Simulation summary

[rVV10] SnSbAs2 [R3m]: minimum optical phonon frequency ω_min at the Γ point (imaginary modes negative) = 27.27 cm-1
[HSE06 hybrid DFT] MnCo2B4 [Immm], 90° spin spiral: total magnetic moment per atom = 0.00 Bohr magnetons per atom
[LDA (VWN)] Ce2Zn17 [R-3m]: computed energy gap = 0.00 eV [experimental value: band gap 0 eV (a metal, no gap)]
[B1WC] double perovskite LiLa2NbO6: computed energy gap = 4.95 eV